Calculated properties

GeSiO4 (P-421m) by HSE06@PBE → calculated smallest direct gap 4.817 eV
HfNi2Si2 (I4/mmm), (100) surface, 7.4 Å film by PBEsol → work function 4.75 eV
TiAl2 (Cmmm), neutral Al vacancy (site 3 of 3), 36-atom cell, Ti-rich by PBEsol → formation energy 1.91 eV
Ba$_2$NbO$_6$Ti (Cmmm), F$_{\mathrm{O}}$ (next to 2 Ti), site fraction 1/18 by r²SCAN → substitution energy -0.34 eV
ordered Sn$_{0.5}$Ge$_{0.5}$SeS (C2) by PET-OMat-S (machine-learned potential) → shear modulus (Hill average) 8.49 GPa, Young's modulus (Hill average) 22.35 GPa, highest zone-centre vibration of the computed cell 360.2 cm⁻¹, energy of mixing from SnGeS4 and SnGeSe4 in the I-4 structure 1.688 meV/atom
CuSn$_3$Zr$_5$ (P6$_3$/mcm) by PBEsol → density of states within about 0.4 eV of the Fermi level 0.785 states/eV per atom
C$_3$N$_2$Nb$_4$ (C2/m) by PET-OMAD-S (machine-learned potential) → formation energy -0.54 eV/atom
Al$_4$CuPt (I422), Fe$_{\mathrm{Al}}$, site fraction 1/16 by PBE → substitution energy 1.03 eV
1T-NbS$_2$ by rVV10 → volume 19.9 Å³/atom
ordered InP$_{0.8}$Sb$_{0.2}$ (R3m) by PET-OMAD-S+D3(BJ) (machine-learned potential) → volume 26.2 Å³/atom
BiInSe$_3$ (C2/m) by PBE+D3(BJ) → formation energy -0.44 eV/atom
PTa (Fdd2) by r²SCAN → volume 15.7 Å³/atom
Al$_2$CdO$_2$S$_2$ (Imma) by r²SCAN → volume 14.3 Å³/atom
MoNbS$_8$W$_2$ (P$\bar{6}$m2), Sb$_{\mathrm{S}}$ (site 4 of 4), 3.12% Sb-doped by GFN1-xTB (tight binding) (remark: doubtful: it relaxed to a cell whose proportions differ from the given one's by over 8%) → density of states within about 0.4 eV of the Fermi level 0.304 states/eV per atom
GeLaSc (I4/mmm), (100) surface, film 4.3 angstroms in thickness by PBEsol → surface energy 1.11 J/m2
theta-Al$_2$O$_3$ by GLLB-SC → calculated band gap 7.82 eV; vs experimental value: band gap = 7.4 eV (θ)